Computed values

C22H18N4O6S2 (space group P21/c), [100] axis strained uniaxially by +0.5% by HSE06+D3 -> computed smallest valence-to-conduction band gap at the same k-point 2.157 eV
Al3B2Sb5 (space group I-4m2), -4.5% biaxial strain in the (001) plane, other dimensions held by sX-LDA -> computed smallest valence-to-conduction band gap at the same k-point 0.419 eV
tellurium trioxide (space group P-421c), pressurized to 2 GPa by HSEsol -> computed smallest valence-to-conduction band gap at the same k-point 1.853 eV
germanium(IV) fluoride (space group I-43m), pressurized to 3 GPa by DD-r2SCANH -> computed smallest valence-to-conduction band gap at the same k-point 12.17 eV, median optical transition energy 21.11 eV
CaSn2S3 (space group P-3m1) by DFT-LDA -> computed smallest valence-to-conduction band gap at the same k-point 0.237 eV
In2B2PAs3 (space group Cm), +1.5% biaxial strain in the (010) plane, other dimensions held by HSE03 -> computed smallest valence-to-conduction band gap at the same k-point 0.265 eV
In5P2AsSb2 (space group I-4m2) by HSE -> computed smallest valence-to-conduction band gap at the same k-point 0.367 eV
vacancy-ordered double perovskite rubidium hexachloroplatinate(IV), biaxial ε_∥ = +0.5%, (001) plane by evGW0@r2SCAN -> computed smallest valence-to-conduction band gap at the same k-point 4.823 eV
Bi3SbSeTe5 (space group R3m), pressurized to 2 GPa by TPSSh -> computed smallest valence-to-conduction band gap at the same k-point 0.584 eV
Mg14Si5O24 (space group Pbam), +2% biaxial strain parallel to (001), zero out-of-plane strain by r²SCAN -> computed smallest valence-to-conduction band gap at the same k-point 5.397 eV
Ag2SiS3 (space group P21/c), +3% biaxial strain parallel to (001), zero out-of-plane strain by HSE -> computed smallest valence-to-conduction band gap at the same k-point 2.654 eV
C9H11ClN2O (space group P-1) by HISS -> computed smallest valence-to-conduction band gap at the same k-point 4.135 eV
CH3F2NOS (space group P-1), biaxial ε_∥ = -1%, (100) plane by HISS -> computed smallest valence-to-conduction band gap at the same k-point 8.000 eV
Ba3As2Sb (space group P-62m), -3.6% biaxial strain in the (10-10) plane by PBEsol+D3 -> computed smallest valence-to-conduction band gap at the same k-point 0.447 eV
Na2ZnSiTe4 (space group I-4), pressurized to 2 GPa by HSE (remark: doubtful: it relaxed to a cell whose proportions differ from the given one's by over 8%) -> computed smallest valence-to-conduction band gap at the same k-point 2.572 eV, m_h* (harmonic average over directions) 0.408 m₀
Pb4Hg3S6Se (space group R3m), using the Cd4Hg3S6Se cell parameters by HSE -> computed smallest valence-to-conduction band gap at the same k-point 1.020 eV
Sr3Bi2Se6 (space group R-3m) by rev-vdW-DF2 -> computed smallest valence-to-conduction band gap at the same k-point 0.609 eV
calcium pyrotantalate (space group Fd-3m) by HSEsol -> computed smallest valence-to-conduction band gap at the same k-point 3.715 eV
RbMg4Sb3 (space group P4/mmm), under uniaxial strain of +1% in the [001] direction, other dimensions fixed by HSE -> computed smallest valence-to-conduction band gap at the same k-point 1.685 eV, m_h* (harmonic average over directions) 0.544 m₀, elastic strain energy 0.313 meV per atom, uniaxial tensile stress (negative in compression) 0.315 GPa
copper(I) dicyanamide (space group Pnma), pressurized to 12 GPa by HSE -> computed smallest valence-to-conduction band gap at the same k-point 3.465 eV
GaSF (space group P3m1), pressurized to 0.5 GPa by rVV10 -> computed smallest valence-to-conduction band gap at the same k-point 2.892 eV
zinc-blende beryllium telluride by HSE -> computed smallest valence-to-conduction band gap at the same k-point 4.469 eV, m_h* (harmonic average over directions) 0.275 m₀; vs measured: smallest direct gap = 4.1 eV (298 K)
Pb5ZnSe6 (space group C2/m), +3% uniaxial strain along [001] by GW (G0W0 from HSE06) -> computed smallest valence-to-conduction band gap at the same k-point 1.118 eV
PbH4 (space group C2/c), pressurized to 1 GPa by r2SCAN+rVV10 -> computed smallest valence-to-conduction band gap at the same k-point 4.079 eV